Within rVV10, Ni$_{4}$FeHf (R3m, #160) (remark: doubtful: it includes the strain energy of another functional's geometry) is found to have a mixing energy relative to HfFe$_{5}$ and HfNi$_{5}$ in the F-43m structure of 25.54 meV atom⁻¹.